Calculated properties

Crystal; Space group; System; Functional; Remark; Result
Ga₆PAs₂Sb₃; Cm; -; PBEsol0; -; "computed widest gap near the Fermi level 1.400 eV; computed gap between filled and empty levels 1.400 eV"
Mg₃Cd₃Se₄Te₂; P1; neutral Te monovacancy (V_Te) (next to 2 Cd and 2 Mg), 24 atoms/cell; HSE12s; -; "computed widest gap near the Fermi level 1.616 eV; computed gap between filled and empty levels 1.616 eV"
Pb₄SSeTe₂; R3̄m; -; r2SCAN meta-GGA; -; "computed widest gap near the Fermi level 0.871 eV; computed gap between filled and empty levels 0.871 eV"
Rb₂CaNiF₆; Fm3̄m; Ga-for-Ni substitution (Ga_Ni), 1 out of 4; DD-r2SCANH; doubtful: the moment doesn't fit the electron count, so bands are partly filled on this k-mesh; "computed widest gap near the Fermi level 9.404 eV; computed gap between filled and empty levels 0.000 eV; net spin moment of the cell 6 μB; largest spin moment on one atom 1.865 μB"